r²SCAN+U+rVV10 predicts that PbTi3(P2O7)4 (space group R3) has a cell volume per atom of 12.8 A^3/atom.
r²SCAN+rVV10 predicts that cubic hafnium nickel arsenide Hf3Ni3As4 (space group I-43d, cubic) has a cell volume per atom of 15.7 A^3/atom.
DFT (r2SCAN) predicts that a (11-20)-oriented hexagonal intermetallic BaPt4Cu surface (space group P-6m2, hexagonal) has a γ_surf of 1.49 J/m^2.
DFT (r2SCAN) predicts that monoclinic lead vanadium oxide PbV2O6 (space group C2/m, monoclinic) has a cell volume per atom of 14.4 A^3/atom.
r²SCAN+U predicts that the (001) surface of Fe2O2(TeO3) (space group P-1) has an ionization potential of 5.36 eV.
the study of doping limits (r²SCAN, against HSE06's band edges) gives orthorhombic ordered Mg0.5Zn0.5O (space group Pna21, orthorhombic) a p-type doping limit relative to the valence band maximum of 0.19 eV and a CBM energy minus n-type Fermi-level pinning energy of -1.11 eV.
DFT (r2SCAN) predicts that rhombohedral intermetallic Li3Mg2Ir (space group R-3m, rhombohedral) has a theoretical density of 4.59 g/cm^3, an energy relative to competing phases of 86 meV atom⁻¹, a cohesive energy of the solid of 2.70 eV/atom and a density of states at the Fermi energy of 0.41 per eV per atom.
DFT (r2SCAN) predicts that cubic nickel silicide NiSi2 (space group Fm-3m, cubic) has an E_f of -0.34 eV/atom. Experimentally, it has a formation enthalpy of -0.325 eV/atom (298 K).
r²SCAN+rVV10 gives a (210)-oriented cubic CaGeO3 perovskite surface (remark: perhaps lowered by a distortion) a γ_surf of 1.30 J/m^2.
G0W0 with the Bethe-Salpeter equation (from r²SCAN) gives tetragonal AlO4Sb (space group I41md, tetragonal) a calculated optical energy gap from BSE on top of G0W0 of 4.04 eV, a lowest direct exciton energy (G0W0+BSE) of 4.04 eV and a calculated excitonic binding energy entering the optical bandgap of 0.31 eV.
DFT (r2SCAN) predicts that a (100)-oriented monoclinic zinc gallium hafnium nitride ZnGa5HfN7 surface (space group Cm, monoclinic) (remark: may be polar) has a γ_surf of 1.76 J/m^2.
DFT (r2SCAN) predicts that a (10-14)-oriented rhombohedral chromium zirconium nitride Cr4ZrN5 surface (space group R-3m, rhombohedral) has a work function of 3.79 eV.
DFT (r2SCAN) predicts that 27R-CSi has a clamped-ion permittivity ε∞ computed with the r2SCAN functional of 6.62. In the lab, CSi (phase not stated) shows an electronic permittivity of 6.7 (table mostly at 300 K).
DFT (r2SCAN) gives trigonal yttrium zirconium beryllium silicide YZrBe2Si2 (space group P-3m1, trigonal) a cell volume per atom of 15.9 A^3/atom.
hybrid DFT (HSE06) predicts that scheelite-type YVO4 (space group I41/a) has an E_f of -3.11 eV/atom.
self-consistent phonons (a learned potential corrected by r²SCAN, on DFT's structure as the potential relaxed it when warm) gives LiFe7Co16Sn7P (space group F-43m) (temperature: 300) a static ω_min in the supercell (SCPH, r2SCAN-corrected ML potential, T = 300 K) of 62 cm⁻¹, a static frequency of the softest cell-doubling mode at 300 K (SCPH, r2SCAN-corrected potential) of 62 cm⁻¹, a static frequency of the lowest Γ-point optical phonon at 300 K from SCPH with an r2SCAN-corrected potential of 100 cm⁻¹, a lattice anharmonicity σ for thermal plus zero-point displacements at 300 K by SCPH with an r2SCAN-corrected machine-learning force field of 0.17, a volume at 300 K from SCPH with an r2SCAN-corrected machine-learned potential of 13.03 A^3/atom and a vibrational contribution to the free energy at 300 K by SCPH with an interatomic potential corrected to the r2SCAN level of -4.3 meV atom⁻¹.
r²SCAN+U+rVV10 predicts that a (0001)-oriented rhombohedral strontium nickel oxide SrNi4O8 surface (space group R-3m, rhombohedral) has a γ_surf of 0.93 J/m^2.
HSE06, as a correction to r²SCAN+rVV10 gives the (116) surface of Li6Cd2ZnSi3Se12 (space group I-4) (remark: about 0.4 eV less on a face of like energy) a HSE06 ionisation potential (IP) of 7.12 eV and an electron affinity χ calculated with HSE06 of 3.52 eV.
r²SCAN+rVV10 gives orthorhombic In4Sb2Te3 (space group Imm2, orthorhombic) a net magnetization of 0.00 μB per atom.
DFT (r2SCAN) predicts that the (110) surface of O2V(B) (space group C2/m, monoclinic) has a γ_surf of 0.76 J/m^2.
r²SCAN+rVV10 gives cubic In26P26SeTc (space group F-43m, cubic) a net magnetization of 0.02 μB per atom.
DFT (r2SCAN) predicts that TiNbS (space group P4/nmm) has a bulk modulus B of 64 GPa.
r²SCAN+rVV10 gives L21 HfRu2Sn a cell volume per atom of 16.2 A^3/atom.
r²SCAN+rVV10 gives trigonal cesium scandium sulfide Cs2Sc6S9 (space group P-31m, trigonal) a shear modulus of elasticity of 24 GPa and an E of 61 GPa.
DFT (r2SCAN) predicts that rhombohedral intermetallic Ti2MnCo3 (space group R-3m, rhombohedral) has a cell volume per atom of 12.9 A^3/atom.
DFT (r2SCAN) predicts that a (0001)-oriented rhombohedral B6LiSi surface (space group R-3m, rhombohedral) has a γ_surf of 2.29 J/m^2.
hybrid DFT (HSE06) predicts that monoclinic lanthanum aluminum oxide La4Al6O15 (space group C2/c, monoclinic) has a calculated smallest direct gap of 6.14 eV, a calculated band gap with SOC of 6.11 eV, a theoretical density of 4.69 g/cm^3 and an energy relative to competing phases of 93 meV atom⁻¹.
DFT (r2SCAN) gives a (110)-oriented tetragonal intermetallic LaAgPb2 surface (space group P4/mmm, tetragonal) a γ_surf of 0.73 J/m^2.
DFT (r2SCAN) gives orthorhombic niobium manganese iron silicide Nb2Mn2FeSi (space group Cmcm, orthorhombic) a calculated VBM–CBM gap of 0.00 eV.
revTPSS gives orthorhombic intermetallic Zr3Ni (space group Cmcm, orthorhombic) an E_f of -0.23 eV/atom.
r²SCAN+rVV10 gives K6Pd3Br4Cl8 (space group Amm2) a theoretical density of 3.12 g/cm^3, an energy relative to competing phases of 1 meV atom⁻¹ and a cohesive energy of the solid of 3.23 eV/atom.
r²SCAN+rVV10 predicts that orthorhombic ordered Ta0.5Nb0.5Si2 (space group Amm2, orthorhombic) has a bulk modulus B of 169 GPa.